Simulation summary

A (10-12) slab of F1 Na1 [P6_3/mmc] was studied in r²SCAN, where its specific surface energy equals 0.81 J m-2.